{"formula": "AlHf₄P", "sg": "No. 97", "case": "substitutional niobium impurity at the hafnium site, 1 in 16", "xc": "optPBE-vdW", "density of states within about 0.4 eV of the Fermi level [states/eV per atom]": 0.479}
{"formula": "Si₂VZr₂(100) slab", "sg": "No. 127", "case": "9.9 Å film", "xc": "SOGGA", "remark": "doubtful: it includes the strain energy of another functional's geometry", "surface energy [J/m2]": 2.79}